DFT results

* InTi2(001) slab (Cmcm, orthorhombic), 12.0 Å thin film: PBEsol electron work function 4.5 eV
* BaLa2S4 (I-42d, tetragonal), Sb substitutional on S, site fraction 1/16: PBEsol (remark: doubtful) ΔE_sub 3.4 eV
* Fe2In3Sr (Cmcm, orthorhombic), Cd substitutional on In (8-fold site), site fraction 1/12: r2SCAN (remark: not the ground state) a 11.10 Å, unit-cell parameter b 9.054 Å, unit-cell parameter c 5.454 Å, average of the 8 shortest interatomic distances from the doping site 2.854 Å, volume change per atom 0.081 %
* B2RuTi2 (P4/mbm, tetragonal): AM05 average DOS within approximately ±0.4 eV of the Fermi level 0.272 states/eV per atom
* CoIrW2 (P4/mmm, tetragonal), Cu substitutional on Co, site fraction 1/8: HSE06 ΔE_sub 0.3 eV
* Hf3Te (P1), Se substituting for Te, 1 in 8: r2SCAN ΔE_sub -0.8 eV
* CoGe2Ir (Fm-3m, cubic): optB86b-vdW+SOC net magnetization 0.4 Bohr magnetons per atom
* GaIr7 (Fm-3m, cubic): r2SCAN average DOS within approximately ±0.4 eV of the Fermi level 0.769 states/eV per atom
* titanite-type CaGe2O5 (C2/c): GW (G0W0@r2SCAN) calculated maximum bandgap in the neighbourhood of the Fermi energy 5.246 eV, calculated energy of the lowest unoccupied state relative to the highest occupied state 5.246 eV
* Ca3HfPd4 (P4/mmm, tetragonal), Zr substitutional on Hf, site fraction 1/4: r2SCAN (remark: doubtful) average DOS within approximately ±0.4 eV of the Fermi level 0.482 states/eV per atom
* BaO8Ru2(110) slab (C2/m, monoclinic), 9.4 Å thin film: r2SCAN nearest-neighbor distance averaged over all atoms 1.815 Å, slab thickness between the outermost nuclei 8.563 Å, shortest nearest-neighbor distance 1.708 Å
* Ru5Pt3 (Cmm2), neutral Pt vacancy (site 2 of 2), 32-atom cell, Ru-rich: r2SCAN defect formation energy 1.7 eV